DFT-PBE gives LaCdTl (space group P63mc) a net magnetization of 0.0 Bohr magnetons per atom. DFT-r2SCAN predicts that Sr2AgO3 (space group Immm) has a net magnetization of 0.0 Bohr magnetons per atom. DFT-r2SCAN gives MnFeAl4 (space group F222) a net magnetization of 0.2 Bohr magnetons per atom. DFT-r2SCAN gives YPtGe (space group Amm2) a net magnetization of 0.0 Bohr magnetons per atom. DFT-r2SCAN predicts that Pb2Th3O8 (space group P4/mmm) has a net magnetization of 0.0 Bohr magnetons per atom. r2SCAN+rVV10 gives Ag3Au5Se2S2 (space group P2/m) a net magnetization of 0.0 Bohr magnetons per atom. DFT-r2SCAN gives In3(PO4)2 (space group I-43d) a net magnetization of 0.0 Bohr magnetons per atom. DFT-HSE06 predicts that LiPbLuF6 (space group P-6) has a net magnetization of 0.0 Bohr magnetons per atom. r2SCAN+U gives La2CrO2Br4 (space group P21/m) a net magnetization of 0.0 Bohr magnetons per atom. r2SCAN+rVV10 gives Li2BeGeO4 (space group P21/c) a net magnetization of 0.0 Bohr magnetons per atom. DFT-PBE predicts that SrGaSiH (space group P3m1) has a net magnetization of 0.0 Bohr magnetons per atom. r2SCAN+U gives Na2CrO3 (space group C2/m) a net magnetization of 0.0 Bohr magnetons per atom. r2SCAN+U+rVV10 predicts that Bi2VO5 (space group Cmc21) (remark: the magnetic order is undecided) has a net magnetization of 0.1 Bohr magnetons per atom. r2SCAN+U predicts that Li2MnCrO4 (space group C2/c) has a net magnetization of 0.0 Bohr magnetons per atom. DFT-r2SCAN gives AgScSe2 (space group P21/m) a net magnetization of 0.0 Bohr magnetons per atom. DFT-r2SCAN gives PaHO2 (space group P63/mmc) a net magnetization of 0.0 Bohr magnetons per atom. r2SCAN+rVV10 predicts that CsBiSiS4 (space group P21/c) has a net magnetization of 0.0 Bohr magnetons per atom. DFT-HSE06 gives NaBeP (space group P63/mmc) a net magnetization of 0.0 Bohr magnetons per atom. r2SCAN+U+rVV10 predicts that titanium(III) oxychloride (TiOCl) (space group Pmmn) has a net magnetization of 0.0 Bohr magnetons per atom. r2SCAN+D4 predicts that SbSeCl9 (space group C2/m) has a net magnetization of 0.0 Bohr magnetons per atom. DFT-PBE predicts that arsenic trioxide (As2O3) (space group P42/mbc) has a net magnetization of 0.0 Bohr magnetons per atom. r2SCAN+rVV10 gives TlNiCl3 (space group R-3m) a net magnetization of 0.0 Bohr magnetons per atom. r2SCAN+rVV10 gives Sn3Se2Br2 (space group C2/m) a net magnetization of 0.0 Bohr magnetons per atom. r2SCAN+rVV10 gives dehydroxylated pyrophyllite (Al2Si4O11) (space group P-1) a net magnetization of 0.0 Bohr magnetons per atom. DFT-PBE gives Sr2NiIrO6 (space group P21/c) a net magnetization of 0.0 Bohr magnetons per atom. DFT-PBE predicts that trigonal cesium antimony bromide has a net magnetization of 0.0 Bohr magnetons per atom. DFT-r2SCAN predicts that Rb3NaSn (space group R-3m) has a net magnetization of 0.0 Bohr magnetons per atom. DFT-r2SCAN predicts that Hf2ReB6 (space group P6/mmm) has a net magnetization of 0.0 Bohr magnetons per atom. r2SCANh gives NaBiO2 (space group C2/c) a net magnetization of 0.0 Bohr magnetons per atom. r2SCAN+rVV10 gives KNbI3Br3 (space group R3m) a net magnetization of 0.0 Bohr magnetons per atom. r2SCAN+rVV10 predicts that NaBeSb (space group P63/mmc) has a net magnetization of 0.0 Bohr magnetons per atom. DFT-PBE gives Fe2CoIr (space group Fm-3m) a net magnetization of 2.2 Bohr magnetons per atom.